Computed values

Ca2ZnCu11Ge4 in I4/mmm
functional: HSE06
remark: doubtful
ΔE_mix vs. P4/mmm CaCu6Ge2 and P4/mmm CaZn6Ge2: -27.42 meV/atom